Computed values

Ni2In-type MnFeGe (P63/mmc) / r²SCAN / nearest neighbours (Mn–Ge): 2.45 Å / nearest neighbours (Fe–Fe): 2.54 Å
Sc₄C₂BiS (#187) / r²SCAN / nearest neighbours (Sc–C): 2.29 Å / nearest neighbours (Sc–S): 2.65 Å / nearest neighbours (Sc–Bi): 3.19 Å
NiPt (#129) / r²SCAN / nearest neighbours (Ni–Ni): 2.42 Å / nearest neighbours (Ni–Pt): 2.60 Å
YPd3Sn2 (P63/mmc) / r²SCAN / nearest neighbours (Pd–Sn): 2.70 Å / nearest neighbours (Y–Pd): 3.06 Å
Sc3Zr3FeBi2 (P-62m) / r²SCAN / nearest neighbours (Zr–Fe): 2.66 Å / nearest neighbours (Sc–Fe): 3.06 Å / nearest neighbours (Zr–Bi): 3.09 Å
CdZn₂F₆ (#12) / r²SCAN / nearest neighbours (Zn–F): 1.97 Å / nearest neighbours (Cd–F): 2.21 Å
La4PdAgAu2 (R-3m) / r²SCAN / nearest neighbours (La–Pd): 3.12 Å / nearest neighbours (La–Au): 3.16 Å / nearest neighbours (La–Ag): 3.30 Å
Rb₅H₃Cl₂ (#12) / r2SCAN+rVV10 / nearest neighbours (Rb–H): 2.79 Å / nearest neighbours (Rb–Cl): 3.32 Å
HfNi₁₂Zn₃ (#123) / r²SCAN / nearest neighbours (Ni–Ni): 2.48 Å / nearest neighbours (Ni–Zn): 2.48 Å / nearest neighbours (Hf–Ni): 2.55 Å
Ba₄U₃O₁₀ (#5) / r2SCAN+U / nearest neighbours (U–O): 2.23 Å / nearest neighbours (Ba–O): 2.52 Å
AgSnSbS4 (Imma) / r²SCAN / nearest neighbours (Ag–S): 2.53 Å / nearest neighbours (Sn–S): 2.54 Å / nearest neighbours (Sb–S): 2.74 Å
NbZnAl2 (I-4m2) / r²SCAN / nearest neighbours (Nb–Al): 2.66 Å / nearest neighbours (Zn–Al): 2.66 Å
TaSbF₁₀ (#2) / r2SCAN+rVV10 / nearest neighbours (Ta–F): 1.81 Å / nearest neighbours (Sb–F): 1.85 Å
TaMnGe (#189) / r²SCAN / nearest neighbours (Mn–Ge): 2.45 Å / nearest neighbours (Ta–Ge): 2.68 Å
La₁₂InGe₅ (#71) / r²SCAN / nearest neighbours (Ge–Ge): 2.53 Å / nearest neighbours (La–Ge): 3.07 Å / nearest neighbours (La–In): 3.50 Å
Sc₃CO₂ (#71) / r²SCAN / nearest neighbours (Sc–C): 2.23 Å / nearest neighbours (Sc–O): 2.25 Å
LaAgAuSn (#216) / r²SCAN / nearest neighbours (Ag–Sn): 3.12 Å / nearest neighbours (La–Ag): 3.12 Å / nearest neighbours (La–Au): 3.12 Å
Fr3Li2F5 (Fmm2) / r²SCAN / nearest neighbours (Li–F): 1.84 Å / nearest neighbours (Fr–F): 3.00 Å
ordered Zr₀.₅Ti₁.₅Mn (#123) / r²SCAN / nearest neighbours (Ti–Mn): 2.54 Å / nearest neighbours (Zr–Zr): 3.02 Å
K2GaNp3O12 (C2/m) / r²SCAN / nearest neighbours (Np–O): 1.91 Å / nearest neighbours (Ga–O): 1.95 Å / nearest neighbours (K–O): 2.83 Å
Sc2Ni4Ga3 (Cmce) / r²SCAN / nearest neighbours (Ni–Ga): 2.37 Å / nearest neighbours (Sc–Ni): 2.71 Å
MgIn₅Ga (#123) / r²SCAN / nearest neighbours (In–Ga): 2.94 Å / nearest neighbours (Mg–In): 3.19 Å
K₃AuO₃ (#14) / r²SCAN / nearest neighbours (Au–O): 1.99 Å / nearest neighbours (K–O): 2.52 Å
C₂₁H₁₄N₂O₃ (#4) / r2SCAN+rVV10 / nearest neighbours (C–H): 1.08 Å / nearest neighbours (C–O): 1.23 Å / nearest neighbours (C–N): 1.29 Å / nearest neighbours (C–C): 1.37 Å